[DFT-r2SCAN] Ce5Ga2Ge [No. 140] (remark: the magnetic order is undecided): net moment = 0.91 μB per atom